Calculated properties

Q: What does RPBE give for an O vacancy near the interface of orthorhombic HfO2(100) on amorphous SiO2 (1.9 Å into the amorphous SiO2 from interface 1, total charge 0, reaction: Si-Si + H2 → Si-H + H-Si) (remark: one path at one site in one model; may include a change elsewhere in the stack; not checked against measurements)?
A: The initial-state energy, EIS, with the lone neutral site and H2 in the gas phase as the energy zero is 0.50 eV and the TS energy referenced to the separated reactants, neutral site and gas-phase H2 is 3.00 eV.